Formula  Symmetry  Case  Method  Result
BaCuZn$_2$  No. 166  -  r2SCAN  a 4.297 Å; c 17.58 Å; ρ$_{calc}$ 5.877 g/cm3; average nearest-neighbor distance ⟨d$_{NN}$⟩ 2.718 Å; separation of the closest pair of atoms 2.513 Å
B2PAs  I-42d  (110) surface, 6.6 Å film  TASK  electron affinity χ 4.6 eV